1. gas-phase reaction SnCl3(hfac) → SnCl3 + hfac, hfac: hexafluoroacetylacetonato: PBE0-D3(BJ) shortest Sn-O distance to the leaving ligand in the reactant 2.073 Å, longest Sn-O bond length to the leaving ligand in the reactant 2.192 Å, total Mayer-Wiberg bond order to the leaving ligand 0.79, Bader charge of the leaving ligand in the reactant -0.67 e, vertical electronic dissociation energy (unrelaxed fragments) 343 kJ mol⁻¹